Calculated properties

PbNiH$_{6}$ (No. 166) by DFT-HSE06 (remark: doubtful: it includes the strain energy of another functional's geometry) → E$_{f}$ 0.20 eV/atom